Computed values

amorphous Ta2O5 with 4.7 OH per 100 Å² of surface, reaction HfCp2Me2 → Hf(C5H5)2Me* + Me* (HfCp2Me2 = bis(cyclopentadienyl)dimethylhafnium), cell footprint 1.27 nm² by r2SCAN+rVV10 (remark: one patch of a glass that a learned potential made; the slab has a lower form) => q_Bader of the reacting Ta atom at the transition state 2.99 e, q_Bader of the reacting O atom at the transition state -1.23 e, q_Bader of the reacting Hf atom at the transition state 2.18 e, q_Bader of the reacting C atom at the transition state -0.43 e